Computed values

At the r2SCAN+rVV10 level, the ligand transfer F* + AlCl(CH3)2 → CH3* + AlFCl(CH3), which hands CH3 to a top Y atom (originally bonded to 8 F) on YF3(010) (1.66 nm² cell) shows an interatomic C-Y distance in the activated complex (bond made by the reaction) of 2.42 Å, an interatomic Al-F distance in the activated complex (bond made by the reaction) of 1.78 Å, an aluminum-carbon distance in the transition-state geometry, for the bond that breaks of 2.87 Å, a fluorine-yttrium distance in the transition-state geometry, for the bond that breaks of 3.45 Å and a lower bound on the imaginary-mode wavenumber of the transition state of 84 cm⁻¹.